The initial uptake of WF6 after the inhibitor acetic acid (100 Pa; a full layer wherever it stays) on TiN(100) (bare) versus OH-terminated a-Al₂O₃ at 7.2 per nm² (precursor at 10 Pa) was studied in transition-state theory on rev-vdW-DF2//r²SCAN+rVV10 (no better than guessing on published processes) (remark: this method missed its lab check on sticking probabilities; first steps on ideal surfaces, not a film's selectivity; one patch of a glass that a learned potential made; the limits are for a further step that takes 1 s or no time; the slab has a lower form; this approach missed its lab check on selectivity; uptake on TiN(100) is rough), where its lower limit of log10 of the uptake rate on TiN(100) over that on Al2O3 (250 °C) equals 3.8 and its upper limit of log10 of the uptake rate on TiN(100) over that on Al2O3 (250 °C) equals 15.7.